DFT results

crystal & case & method & d(Ru–C) at the transition state for the bond being cleaved [Å] & magnitude of the TS imaginary frequency with the slab atoms held fixed [cm-1] & net Bader charge of the adsorbate at the transition state [e] & ΔE_ZPE‡ for the forward reaction [eV] \\
\hline
reaction Ru(hfac)2(CO)2* → Ru(hfac)2(CO)* + CO* on Ru(0001) & hfac: hexafluoroacetylacetonate & rev-vdW-DF2 & 2.36 & 37 & -1.56 & 0.03 \\